Q: What does MACE-MPA-0 (machine-learned potential) give for tetragonal In4 Ni1 Pd1 in P4/mmm?
A: The ω_max(Γ) of the simulation cell is 163.0 cm^-1 and the alloy formation enthalpy from the Fm-3m parent compounds PdIn2 and NiIn2 is 1.575 meV atom⁻¹.

Q: What does PET-OMat-S (machine-learned potential) give for orthorhombic B3 Ga1 Ti2 in Imm2?
A: The ΔEf is -0.53 eV per atom.

Q: What does r2SCAN+rVV10 give for tetragonal Au1 Ge3 Sr1 in I4mm?
A: The density of states N(E) averaged over approximately EF ± 0.2 eV is 0.227 states/eV per atom.

Q: What does r2SCAN+D4 give for tetragonal Al1 K1 O4 Si1 in I-4 (ε_biax = +3.6% in the (110) plane) (remark: without LO-TO splitting)?
A: The highest phonon wavenumber at q = 0 (without LO–TO splitting) is 1025 cm^-1.